DFT results

Task: estimate the isotropic Eliashberg theory in r²SCAN result for YbHg2 (P6/mmm).
Answer: superconducting temperature by isotropic Eliashberg theory in r2SCAN 0.0 K

Q: What does r2SCAN give for the (100) surface of La3Bi3O11 (Pn-3) (remark: perhaps lowered by a distortion)?
A: The surface energy is 0.48 J/m².

Task: estimate the phonons at Γ and the response to a field (r²SCAN+rVV10) result for AgInTe₂ (Pna2₁) (temperature: 900, bands: hse06, carriers: holes, doping: 19).
Answer: static permittivity, as AMSET was given it 11.3 and polar phonon's effective energy 19 meV

Task: estimate the ensemble Monte Carlo (on r²SCAN's valleys corrected by HSE06) result for MgBe4TeSe4 (I-4) (bands: hse06, direction: fastest, kelvin: 300, field: 100, length: 50).
Answer: electron mobility along the field by Monte Carlo 360 cm²/(V s)

Q: What does HSE06 give for CdGaSbS (Pmn2₁)?
A: The computed least direct gap is 0.96 eV.

Q: What does r²SCAN+rVV10 give for Hg4ZnAs2I4 (I-4)?
A: The shear modulus is 6 GPa and the Young's modulus is 16 GPa.

Task: estimate the r²SCAN, from the elastic constants result for Li2Si2O5 (Imm2).
Answer: longitudinal sound speed of a polycrystal 6.92 km/s, shear sound speed of a polycrystal 3.85 km/s and Debye temperature from the elastic constants 540 K

Q: What does ensemble Monte Carlo (on r²SCAN's valleys corrected by HSE06) give for Zn₃Be₂S₅ (Cm) (bands: hse06, direction: fastest, kelvin: 300, field: 100, length: 50)?
A: The maximum drift velocity of electrons is 1.60 10⁷ cm/s, the field at which electrons reach 90% of their maximum velocity is 120 kV/cm, the fall of the electrons' velocity between the field of its maximum and twice that field is 16 %, the drift velocity of electrons at 100 kV/cm is 1.33 10⁷ cm/s, the mean energy of electrons at 100 kV/cm is 0.085 eV and the mean velocity of electrons over their first 50 nm at 100 kV/cm is 1.27 10⁷ cm/s.